DFT-PBE predicts that the copper indium selenide (11$\bar{2}$0) surface (R3m) (thickness t = 4.2 Å) has a surface energy of 0.20 J/m².